Simulation summary

| compound | space group | theory | HSE06 fully quasi-harmonic mean linear CTE at 300 K [10⁻⁶/K] |
|---|---|---|---|
| delafossite copper gallium oxide | - | fully quasi-harmonic phonons in HSE06 (with r2SCAN's k-mesh correction) | 7.1 |
| wurtz-kesterite Ag₂ZnSiS₄ | - | fully quasi-harmonic phonons in HSE06 (with r2SCAN's k-mesh correction) | 11.4 |
| ScSbO₄ | P2₁/c | fully quasi-harmonic phonons in HSE06 (with r2SCAN's k-mesh correction) | 3.9 |
| CaAs₂O₆ | P-31m | fully quasi-harmonic phonons in HSE06 (with r2SCAN's k-mesh correction) | 6.1 |